Simulation summary

When N$_2$H$_4$ adsorbed at Ru(0001) with 1.3 nm⁻² of pre-adsorbed chd (1.59 nm² cell, chd: 1,3-cyclohexadiene) is calculated with r²SCAN+rVV10//rev-vdW-DF2 (remark: the same calculation in rev-vdW-DF2 missed its lab check on clean surfaces; the search may have missed a lower arrangement of the layer), the adsorption energy (negative values indicate binding) is -1.52 eV.
We ran ωB97M-V//r²SCAN+rVV10 on C$_2$H$_6$ adsorbed on low-cristobalite SiO$_2$(101) with a surface F density of 4.9 nm⁻² (0.61 intact molecules per nm²) (remark: not checked against measurements) and found that its E$_{ads}$ (negative for stable adsorption) is -0.25 eV.
When Si$_2$Cl$_6$ on CoSi$_2$(111), Si-terminated, precovered with iPr-amd (1.3 nm⁻²) (1.49 nm² cell, iPr-amd: N,N'-diisopropylacetamidinate) is calculated with r²SCAN+rVV10//rev-vdW-DF2 (remark: the same calculation in rev-vdW-DF2 missed its lab check on clean surfaces), the adsorption energy (negative values indicate binding) is -0.55 eV.
When CoCp2 adsorbed on bare monoclinic HfO2(001) (0.95 intact molecules per nm²) is calculated with RPBE-D3//r²SCAN+rVV10 (remark: not checked against measurements; partly dissociated, with a bond stretched by over 18%; the surface is metastable, as it has a lower form; a bond of the surface opens), the E$_{ads}$ (negative for stable adsorption) is -0.36 eV.
When Rh(acac)(cod) adsorbed on Rh(111) precovered with 7.6 O per nm² (1.57 nm² cell, acac: acetylacetonate, cod: 1,5-cyclooctadiene) is calculated with rev-vdW-DF2 (remark: this method missed its lab check on clean surfaces; the layer rearranges into a higher form than its reference, and a lower one may exist; the layer has a lower arrangement that the search missed; the search may have missed a lower arrangement of the layer), the adsorption energy (negative values indicate binding) is -1.67 eV and the adsorption energy difference from the bare surface (positive if weaker) is 1.01 eV.
We ran RPBE//rev-vdW-DF2 on NH-precovered Mo(110) (6.8 NH per nm²) with adsorbed Mo(PF$_3$)$_6$ (1.75 nm² of surface per periodic cell) (remark: the same calculation in rev-vdW-DF2 missed its lab check on clean surfaces) and found that its adsorption energy (negative values indicate binding) is 0.32 eV and its adsorption energy difference from the bare surface (positive if weaker) is -0.06 eV.
We ran rev-vdW-DF2 on AlH(CH$_3$)$_2$ on Al/Ni-terminated NiAl(110) + 1.2 iPr-dad/nm² precoverage (1.64 nm² cell, iPr-dad: 1,4-diisopropyl-1,4-diazabutadiene) (remark: this method missed its lab check on clean surfaces) and found that its adsorption energy (negative values indicate binding) is -1.84 eV.
We ran r²SCAN+rVV10//rev-vdW-DF2 on N$_2$H$_4$ on Ir(211) in the presence of preadsorbed EtCp (1.6 ligands/nm²) (1.82 nm² of surface per periodic cell) (remark: the same calculation in rev-vdW-DF2 missed its lab check on clean surfaces) and found that its adsorption energy (negative values indicate binding) is -1.88 eV.
We ran ωB97M-V//r²SCAN+rVV10 on TiI4 adsorbed on bare monoclinic ZrO2(-111) (coverage 0.75 per nm², intact) (remark: not checked against measurements; at best metastable, as a reacted form is lower in r2SCAN+rVV10) and found that its E$_{ads}$ (negative for stable adsorption) is -3.67 eV.
We ran rev-vdW-DF2 on Ni(EtCp)2 adsorbed on Ni/Si-terminated NiSi(111) precovered with 3.9 CH3 per nm² (1.54 nm² of surface per periodic cell) (remark: this method missed its lab check on clean surfaces) and found that its adsorption energy (negative values indicate binding) is -1.57 eV and its adsorption energy difference from the bare surface (positive if weaker) is 0.58 eV.
We ran r²SCAN+rVV10 on hexafluorobutadiene adsorbed on Ge(100)-(2×1), with one Cl on each dimer atom (0.78 intact molecules per nm²) (remark: not checked against measurements) and found that its E$_{ads}$ (negative for stable adsorption) is -0.34 eV.